| Crystal | Space group | Theory | Result |
|---|---|---|---|
| TlGaPAs | P3m1 | GGA-PBEsol | volume 25 Å³ per atom |
| orthorhombic V₅YNa₂O₁₅ | Cmmm | PBE+U | ΔE_f -2.4 eV atom⁻¹ |
| monoclinic SnGeSi | Cm | DFT-LDA | ΔE_f 0.1 eV atom⁻¹ |
| ScGa2AlN4 | P-42m | PET-MAD-S 1.6 (machine-learned potential) | ΔE_f -1.2 eV atom⁻¹ |